Calculated properties

optB88-vdW//rev-vdW-DF2 gives AlBrI* → AlBr* + I* on the Al-terminated Al3Ti(110) surface (remark: the same calculation in rev-vdW-DF2 missed its lab check; the top lies below the separated reactants or products) an activation barrier relative to the adsorbed reactant of 0.23 eV.
r2SCAN + Landauer transport predicts that P guest atoms at the symmetric (10-13)[1-210] tilt boundary of hcp Ru (substitutional at Ru site, 1.5 solute atoms/nm²) (remark: this method missed its lab check on pure metals' clean boundaries; may not be converged) has a change in specific resistance relative to the clean grain boundary of 0.087 fΩ m², a RA product of 0.405 fΩ m², a mean electron reflection probability of 41.7 % and a Landauer conductance divided by cross-sectional area of 1.029 ×10¹⁵ S/m².
DD-RSH-CAM predicts that the C(Ti) defect in rhombohedral BaTiO3 (remark: a charge may not be stable; the carriers may be the host's own) has a (0/2-) CTL above the VBM of 5.28 eV and a (0/2-) CTL below the CBM of 0.02 eV.
DFT-LDA predicts that TiO2 (anatase, 8 f.u.) with W on 1 of the Ti sites and N on 2 of the O sites (lowest-energy arrangement identified, unstressed, Cm, a ≤ b in the ideal anatase setting) (remark: not checked against measurements; includes local shifts around the defects) has an average Ti polar off-centering along a of 0.000 Å, a site-averaged Ti polar displacement δb of 0.006 Å, an average polar shift of Ti in the c direction of 0.004 Å and a P_ionic from formal oxidation states of 7.9 μC/cm².
DFT (r2SCAN) predicts that Rh on Ta's site in amorphous Ta2N (mean over sites) (remark: not checked against measurements; a learned potential made the glass) has an E_f of the substitutional defect relative to bulk Rh and bulk Ta of 0.83 eV.
scalar-relativistic r2SCAN gives the Cr–Au pair (neutral atoms, isolated) (lowest state found, E_int/Vnn, with Vnn the nuclear repulsion energy) (remark: not checked against measurements) an interatomic screening function at 0.7 Å separation of 0.0189, an interatomic screening function at 0.8 Å separation of 0.0125, an interatomic screening function at 0.9 Å separation of 0.00840, an interatomic screening function at 1 Å separation of 0.00576, an interatomic screening function at 1.1 Å separation of 0.00398 and an interatomic screening function at 1.2 Å separation of 0.00278.
DFT (r2SCAN) predicts that BN (F-43m, no. 216) ([110] tensile deformation with full transverse and shear relaxation) has a d(B–N) of the most stretched bond at tensile strain ε = 0% of 1.563 Å, a d(B–N) of the most stretched bond at tensile strain ε = 1% of 1.572 Å, a d(B–N) of the most stretched bond at tensile strain ε = 2.5% of 1.587 Å, a d(B–N) of the most stretched bond at tensile strain ε = 5% of 1.612 Å, a d(B–N) of the most stretched bond at tensile strain ε = 7.5% of 1.638 Å and a d(B–N) of the most stretched bond at tensile strain ε = 10% of 1.666 Å.
hybrid DFT (HSE06) gives the B(i) defect in HfZrO4 (Pc, no. 7) (ordered alloy, lowest-energy configuration along the migration path) (remark: a rival form or path lies close; not checked against measurements) a trace of the relaxation volume tensor for q = +3, EF at the VBM of 9.5 Å^3 and a V_rel (q = +3, EF = CBM) of 14.7 Å^3.
optB88-vdW//rev-vdW-DF2 gives AlHI2 on Al-terminated γ-TiAl(110) (remark: the same calculation in rev-vdW-DF2 missed its lab check) a ΔE_ads (negative for stable adsorption) of -2.25 eV and a reaction energy of formation from solid aluminum, gaseous HI and gaseous H2 of -3.88 eV.
RPBE//r2SCAN+rVV10 gives hydroxylated rutile SnO2(110), with 4.7 terminal OH and 4.7 bridging OH per nm², after replacing 2.3 OH per nm² by F (simulation cell with a 1.29 nm² cross-section parallel to the surface) (remark: sensitive to the slab's thickness) a change in the vacuum level from the unmodified surface, with potentials aligned deep in the slab of 0.52 eV.
detailed balance with unit sticking on r2SCAN+rVV10//rev-vdW-DF2 gives CH3C(CH3)NH/Mo3Si(110) (Si-terminated) (remark: the same calculation in rev-vdW-DF2 missed its lab check on binding energies) a log₁₀ of the desorption rate coefficient in s⁻¹ at 200 °C of 4.1, a log₁₀ of the desorption rate coefficient in s⁻¹ at 300 °C of 6.6 and a log₁₀ of the desorption rate coefficient in s⁻¹ at 400 °C of 8.4.
HSE06 on r2SCAN+rVV10 geometries gives Mg/O co-substituted wurtzite Al0.67Sc0.33N (8.33% of cation sites Mg, 8.33% of anion sites O) (zero external stress, random alloy modelled by one Al28Sc16Mg4N44O4 SQS) (remark: this method missed its lab check) a theoretical VBM–CBM gap (counting any defect levels) of 4.3 eV.
PBEsol on HSE06 geometries predicts that the C(O) defect in ZnO (charge 0, spin 1, about C1 symmetry, nucleus: Zn with 3 O at 1.95 to 1.99 Å and 1 C at 2.04 Å, 2.04 Å from the atom with the most spin) has a ⁶⁷Zn quadrupolar coupling constant CQ of 8.97 MHz and a site spin magnetisation (Voronoi-cell integration) of 0.115 electrons.
rev-vdW-DF2 gives the surface reaction SiF3I(a) → SiF2I(a) + F(a) on the Si termination of hexagonal MoSi2(10-11) (remark: not checked against measurements) a reaction energy E_rxn, non-interacting separate adsorbates of -0.64 eV.
DD-r2SCAN + one-dimensional multiphonon theory with HSE06 coupling gives the P(O) defect in monoclinic HfO2 (O site, CN = 3 (Hf), d_avg = 2.08 Å, M = 1 μB (q = 0), 0 μB (q = -1)) (remark: one charge is never the lowest (negative U); such values missed their lab check badly, and real capture can be far faster) an electron capture cross-section σn at 300 K via direct multiphonon emission, defect charge q = 0 before capture of 5.7e-23 cm².
HSE06-D3(BJ)//r2SCAN+rVV10 predicts that the reaction AlH* + F* + SiH4(g) → AlH2* + SiH3F(g) at a top Al atom (originally bonded to 5 F) on α-AlF3(01-12) at its fivefold site (1.92 nm² cell) (remark: not checked against measurements; a state may be metastable) has an energy change on ligand uptake of 1.06 eV.
HSE06+rVV10 on r2SCAN+rVV10 geometries predicts that Au single atom + V_S(top) + V_S(bottom), same column, in free-standing 1H-WS2 monolayer (adatom at its adsorption site, supercell with 79 sheet atoms) has an ε_HOMO relative to E_vac on the atom's side of -5.01 eV and a lowest unoccupied eigenvalue aligned to the electrostatic vacuum potential on the atom's side of -4.10 eV.
DFT (r2SCAN) gives the Ni(Si) defect in 3C-SiC (F-43m, no. 216) (most stable geometry for each charge state) (remark: not checked against measurements) a trace of the relaxation volume tensor for q = +1, EF at the VBM of 0.7 Å^3, a V_rel (q = +1, EF = CBM) of 0.3 Å^3, a biaxial strain coefficient of the formation energy ((001) plane, tensile strain positive) in charge state +1, Fermi energy at the valence-band maximum of -14 meV/%, a rate of change of the formation energy with uniaxial-stress tensile strain along [110], q = +1, Fermi energy at the valence band edge, lowest value over orientations of -7 meV/% and a formation energy change per unit tensile strain under [110] uniaxial stress, highest value over orientations, q = +1, EF at the valence band maximum of -7 meV/%.
LC-ωPBE-D3(BJ)/SMD//B3LYP-D4 predicts that the aqueous cleavage of the Si-C bond of Si(OH)3-CH2NH2 (a cluster model of a low-k film, as made or after a plasma) by water (associative route in pure H₂O, 3 explicit waters in addition to the reactants) (remark: this method missed its lab check) has a Gibbs energy change ΔG for forming the prereaction complex from the separated reactants at 25 °C of 3.1 kJ mol⁻¹, a relative Gibbs energy of TS1 (Si-O formation, 25 °C, separated reactants taken as zero) of 49.0 kJ mol⁻¹, a ΔG(separated reactants → intermediate adduct) at 25 °C of 21.4 kJ mol⁻¹, a ΔG‡(TS2) with respect to the separated reactants for Si–C scission with H transfer at 25 °C of 110.7 kJ mol⁻¹ and a relative Gibbs energy of the post-reaction complex (25 °C, separated reactants as zero) of -103.9 kJ mol⁻¹.
scalar-relativistic r2SCAN predicts that the I–Ta pair (neutral atoms, isolated) (different orbitals for different spins, lowest state found) has a ⟨S^2⟩ at 1.5 Å separation of 1.01, a ⟨S^2⟩ at 1.6 Å separation of 1.01, a ⟨S^2⟩ at 1.8 Å separation of 1.01, a ⟨S^2⟩ at 2 Å separation of 1.01, a ⟨S^2⟩ at 2.2 Å separation of 6.02 and a ⟨S^2⟩ at 2.4 Å separation of 6.02.
CCSD(T)//PBE0-D3(BJ) gives the gas-phase reaction Se(NHtBu)2 → Se(NH2)(NHtBu) + Me2C=CH2 (remark: not checked against measurements) a ΔH_rxn at 298 K of 74.3 kJ mol⁻¹.
r2SCAN+rVV10//rev-vdW-DF2 gives *Si3H8 decomposition to *SiH3SiH2 + *SiH3 over the Ni/Si-terminated (010) facet of NiSi (lattice constants b < a < c) (remark: the same calculation in rev-vdW-DF2 missed its lab check; an adsorbate has partly split) an activation barrier relative to the adsorbed reactant of 0.60 eV.
transition-state theory with Eckart tunneling on r2SCAN-D4//ωB97X-D3(BJ) gives the gas-phase insertion Al(CH3)2Cl + SiH2 → Al(SiH2Cl)(CH3)2 (remark: the same calculation in ωB97M-V missed its lab check on rates; in ωB97M-V at 300 °C it's limited by collisions, so only an upper bound; overstated, as the saddle lies below the reactants; may be far slower at low pressure) a common logarithm of the high-pressure limiting rate coefficient in cm³ molecule⁻¹ s⁻¹ at 100 °C of -9.3, a common logarithm of the high-pressure limiting rate coefficient in cm³ molecule⁻¹ s⁻¹ at 200 °C of -9.3, a common logarithm of the high-pressure limiting rate coefficient in cm³ molecule⁻¹ s⁻¹ at 300 °C of -9.2 and a common logarithm of the high-pressure limiting rate coefficient in cm³ molecule⁻¹ s⁻¹ at 400 °C of -9.2.
rev-vdW-DF2 predicts that O2 adsorbed on bare RuAl(110) (coverage 1.00 per nm², reacted: split into 2 × O (on Al and Ru), 1 O-O bond opened) (remark: the same calculation in r2SCAN+rVV10 missed its lab check; other products may be lower) has a reactive adsorption energy relative to the gas-phase molecule (negative = exothermic) of -6.30 eV.
r2SCAN+rVV10 gives the reaction AlMe2(OiPr) → C5H12AlO* + H* (by C-H scission; AlMe2(OiPr) = isopropoxodimethylaluminium) at a full inhibitor layer of acetic acid (bound by AcOH → C2H3O2* + ½ H2; 6.7 per nm²) on bare Cu(111) surface (cell footprint 1.48 nm²) (remark: the inhibitors move aside, over an unknown barrier) a dTS(C–H), reacting atoms of 1.72 Å, a dTS(H–Cu), reacting atoms of 1.60 Å and a dTS(C–Cu), reacting atoms of 2.23 Å.
DFT (r2SCAN) gives (Y, Ta) co-doped monoclinic Hf0.5Zr0.5O2 (P21/c) with 12.5% Y and 12.5% Ta on the cation sites (zero external stress, random alloy modelled by one Hf12Zr12Y4Ta4O64 SQS) (remark: not checked against measurements) an average ion-clamped dielectric constant ε∞ of 4.71.
DD-RSH-CAM gives the Si(Ti) defect in anatase (TiO2) (remark: this charge state isn't settled) a minimum Si–O interatomic distance in charge state 0 of 1.77 Å and a Si displacement from the ideal lattice site, charge state 0 of 0.00 Å.
LAK with a full core hole on r2SCAN geometries predicts that an O atom (neighbours Ga at 1.90 Å (which has 4 O), Ga at 1.90 Å (4 O), Ga at 1.98 Å (4 O)) in amorphous InGaZnO4 generated with a cooling rate of 3 K/ps (defect-free, melt-quenched sample 3, broadened by 1 eV, energy scale aligned to the experimental peak of ZnO) (remark: not checked against measurements; a learned potential made the glass) has a X-ray absorption cross-section σ at O K-edge peak 1 of 2 of 1.09 Mb and a maximum cross-section σ_max of O K-edge absorption peak 2 of 2 of 0.97 Mb.
PBEsol on r2SCAN geometries predicts that an Rh atom inserted into amorphous HfO2 (Fermi energy at midgap) (remark: not checked against measurements; a learned potential made the glass) has a q of the most stable charge state of 1 e.
r2SCAN+rVV10 gives a single Mg adatom on Si(111), with one CH3 on each top Si atom (remark: this method missed its lab check on metal adatoms) an adsorption energy relative to the free atom (negative = bound) of -0.112 eV.
ωB97M-V//ωB97X-D3(BJ) predicts that gaseous ZrCp(NMe2) (name: (cyclopentadienyl)(dimethylamido)zirconium) (remark: the singlet is spin-contaminated, so the true gap is probably about twice this) has an Eel(S = 0) − Eel(S = 1) of 0.09 eV.
r2SCAN+rVV10 gives wurtzite AlN with B on 4.17% of the cation sites and La on 4.17% of the cation sites (stress-free, one quasi-random Al44B2La2N48 cell, single domain) (remark: this method missed its lab check) a piezoelectric tensor component d33 of 5.7 pm/V, a piezoelectric tensor component d31 of -2.3 pm/V, a piezoelectric tensor component d15 of -3.6 pm/V and a film piezoelectric modulus d33,f under substrate clamping, along c of 4.30 pm/V.